DFT results

crystal & symmetry & method & result \\
\hline
PdLi$_2$TeO$_6$ & Pnn2, No. 34 & DFT-r2SCAN & c-axis electron effective mass 1.5 m_e; electron effective mass along the b axis 12 m_e; electron mass parallel to the a-axis 15 m_e \\
AgNi$_4$Y & F-43m, No. 216 & r2SCAN + SOC & spin-only saturation magnetization μ₀M_s 0.19 T \\